Simulation summary

When hexagonal Au₅Ag (101̄0) (space group P6̄2m) (film thickness 8.6 Å) is calculated with r²SCAN, the γ_surf is 1.08 J/m^2.
When the (11-20) surface of IrRhCoCu (space group P3m1) (6.6 Å film) is calculated with GGA-PBEsol, the γ_surf is 2.74 J/m^2.
When hexagonal Mg₃YSc₃ (0001) (space group P6₃/m) (film thickness 10.5 Å) is calculated with r2SCAN+D3(BJ)-ATM, the γ_surf is 1.19 J/m^2.
We ran rMS-RPBEl on monoclinic In₃AsS₃ (0 1 0) (space group Cm) (film thickness 4.0 Å) (remark: doubtful: it includes the strain energy of another functional's geometry) and found that its γ_surf is 0.19 J/m^2.
When orthorhombic Ag₃InSn₂ (0 1 0) (space group Cmcm) (film thickness 12.8 Å) is calculated with r²SCAN, the γ_surf is 0.77 J/m^2.
When trigonal TaMoFe₄ (101̄0) (space group P3̄m1) (film thickness 8.1 Å) is calculated with PET-OMat-S (machine-learned potential), the γ_surf is 2.77 J/m^2.
When the (010) surface of Fe2PtNi4 (space group Cm) (5.1 Å film) is calculated with EAM (force field), the γ_surf is 2.27 J/m^2.
When the (110) surface of CaSc2Pt3 (space group P4/mmm) (9.2 Å film) is calculated with r²SCAN, the γ_surf is 1.11 J/m^2.
We ran PET-OMAD-S (machine-learned potential) on monoclinic Hf₂Te (1 0 0) (space group C2/m) (film thickness 7.5 Å) and found that its γ_surf is 0.86 J/m^2.
When tetragonal AcOBr (1 0 0) (space group P4/nmm) (film thickness 6.4 Å) is calculated with GGA-PBEsol, the γ_surf is 0.75 J/m^2.
When scheelite LuNbO₄ (0 0 1) (film thickness 10.7 Å) is calculated with GGA-PBEsol, the γ_surf is 0.95 J/m^2.
When hexagonal BaPdAs (112̄0) (space group P6̄m2) (film thickness 4.3 Å) is calculated with TM (remark: doubtful: it includes the strain energy of another functional's geometry), the γ_surf is 0.94 J/m^2.